## MgRb2Cl2Br2(100) (space group I4/mmm), 7.5 Å film
HSE results
calculated band gap: 4.7 eV

## Au5In (space group P4/mmm), Ni substituting for Au (next to 9 Au and 1 In), 1 in 20
r²SCAN results
substitution energy: 0.6 eV

## Li2CoSnS4 (space group Pc), Sb substituting for Co, 1 in 4
HSE results
calculated widest gap near the Fermi level: 1.046 eV
calculated gap between filled and empty levels: 0.715 eV
net spin moment of the cell: 8 μB
largest spin moment on one atom: 2.587 μB
experimental value: undoped Li2CoSnS4 (monoclinic, Pc): band gap = 2.42 eV

## YLaBC2 (space group I4mm)
r²SCAN results
volume: 16 Å³/atom

## beta-sodium azide(11-20), 10.9 Å film
HSE03 results
calculated smallest direct gap: 5.000 eV

## GaSc3N (space group Pm-3m), neutral antisite nitrogen on the gallium sublattice, 35-atom cell
BEEF-vdW results
density of states within about 0.4 eV of the Fermi level: 0.577 states/eV per atom

## Sn4MoRe3W4 (space group Amm2)
SevenNet-l3i5 (machine-learned potential) results
volume: 19 Å³/atom

## Mo8Nb(110) (space group I4/mmm), 13.3 Å film
HSE results
density of states within about 0.2 eV of the Fermi level: 0.538 states/eV per atom